DFT results

Task: estimate the LDA result for SrAs in No. 189 (remark: doubtful).
Answer: electronic density of states near the Fermi level (within about 0.4 eV) 0.083 states/eV per atom